Simulation summary

Crystal, Symmetry, Theory, Surface formation energy [J/m2]
(105)-oriented Pd₃Zr₇ surface, P4/mmm, DFT-r2SCAN, 1.62